{"formula": "MnTa3S8", "sg": "P6_3mc", "xc": "r2SCAN", "energy of formation [eV per atom]": -1.08}
{"formula": "InGa4", "sg": "Fmmm", "xc": "r2SCAN", "energy of formation [eV per atom]": 0.12}
{"formula": "YMnCoP2", "sg": "I-4m2", "xc": "r2SCAN", "energy of formation [eV per atom]": -0.95}
{"formula": "Zr2IrAu", "sg": "Amm2", "xc": "r2SCAN", "energy of formation [eV per atom]": -0.80}
{"formula": "La3CeO6", "sg": "R-3", "xc": "r2SCAN+U", "energy of formation [eV per atom]": -3.76}
{"formula": "CuPuCl6", "sg": "C2/m", "xc": "r2SCAN+U+rVV10", "energy of formation [eV per atom]": -1.52}
{"formula": "PdPt5Sn2", "sg": "Pbam", "xc": "r2SCAN", "energy of formation [eV per atom]": -0.42}
{"formula": "TiV2PtN", "sg": "P4/mmm", "xc": "r2SCAN", "energy of formation [eV per atom]": -1.11}
{"formula": "BaMgPt2Ga2", "sg": "P-3m1", "xc": "r2SCAN", "energy of formation [eV per atom]": -0.87}
{"formula": "Sc2NiPtGa4", "sg": "Amm2", "xc": "r2SCAN", "energy of formation [eV per atom]": -0.81}
{"formula": "Hf3Ru4Ge", "sg": "Pmmm", "xc": "r2SCAN", "energy of formation [eV per atom]": -0.73}
{"formula": "ordered Hf0.5Zr0.5Pd2Ga", "sg": "P-6m2", "xc": "r2SCAN", "energy of formation [eV per atom]": -0.77}
{"formula": "Ag3TeS", "sg": "P-1", "xc": "r2SCAN", "energy of formation [eV per atom]": -0.05}
{"formula": "SrNiZnGa", "sg": "R3m", "xc": "r2SCAN", "energy of formation [eV per atom]": -0.35}
{"formula": "Ba2Mg2Ga", "sg": "C2/c", "xc": "r2SCAN", "energy of formation [eV per atom]": -0.21}
{"formula": "Au3Sb2", "sg": "P-3m1", "xc": "r2SCAN", "energy of formation [eV per atom]": 0.04}